Calculated properties

Task: estimate the DFT-r2SCAN result for Cu2Ir3Pt19Si12 (113) (space group P-42m) (remark: on the Ir3Pt7Cu2 side of (113), next to Ir).
Answer: r2SCAN CH4* dissociation barrier 0.48 eV, ΔE‡_diss from CH4(g) (r²SCAN) 0.35 eV, final-state energy for CH4 dissociation onto adjacent sites (r2SCAN) -0.05 eV and r²SCAN transition state energy for dissociative chemisorption of CH4 0.35 eV

Task: estimate the DFT-r2SCAN result for FeO6Ta2 (space group P42/mnm).
Answer: calculated band gap 0.86 eV

Task: estimate the r²SCAN+rVV10 result for a neutral oxygen-site vacancy (V_O) in AuBa3O4 (space group Pmma).
Answer: vacancy-induced change in total magnetic moment 0.00 Bohr magnetons

Q: What does DFT-r2SCAN give for K2O9PbSi3 (space group P63/m)?
A: The shear modulus of elasticity is 36 GPa and the Young modulus is 92 GPa.

Q: What does DFT-r2SCAN give for Hf4Os5Si (space group P4/mmm) (element: Si)?
A: The γ (most stable face and termination) is 1.96 J/m^2, the work function Φ for the most stable facet and termination is 3.24 eV and the Si fraction of the lowest-energy surface in top view is 39 %.

Task: estimate the DFT-r2SCAN result for Li2MgNi3O8 (110) (space group P4332) (no spin) (remark: may be polar).
Answer: surface energy 1.89 J/m^2

Task: estimate the DFT-r2SCAN result for N2PoZr2 (space group P21/m).
Answer: compression modulus 103 GPa

Task: estimate the DFT-HSE06 result for N6Sc5Y (space group C2/m).
Answer: calculated band gap 0.95 eV

Q: What does DFT-r2SCAN give for B3Hf2In (space group C2/m) (no spin)?
A: The formation energy from the elements is -0.84 eV/atom.

Task: estimate the r²SCAN+rVV10 result for In2Se5 (20-1) (space group C2/m).
Answer: ionisation energy 5.63 eV

Task: estimate the r²SCAN+rVV10 result for Bi2Li2RbSbSe3Te3 (space group P3m1) (no spin).
Answer: calculated band gap 0.48 eV

Q: What does DFT-r2SCAN give for Zr20PbBiSb12N2 (space group P31m)?
A: The formation energy from the elements is -0.82 eV/atom.

Q: What does r²SCAN+rVV10 give for rocksalt PbSe?
A: The total magnetic moment per atom is 0.00 μ_B/atom.

Q: What does r²SCAN+rVV10 give for HgZn4Te3Se2 (space group P1)?
A: The total magnetic moment per atom is 0.00 μ_B/atom.

Task: estimate the r²SCAN+rVV10 result for BePo (space group P63mc).
Answer: calculated band gap 2.06 eV

Q: What does r²SCAN+D4, with faces that a learned potential relaxed and DFT didn't give for AgS2Sb (space group Pnma)?
A: The 5 nm particle formation energy from slabs optimized with a machine learning potential rather than DFT is -0.179 eV/atom.